1. F₈HgPb₃ (No. 221): PET-OMAD-S (machine-learned potential) vt (polycrystal) 1.430 km s⁻¹, elastic Debye temperature θD 190.3 K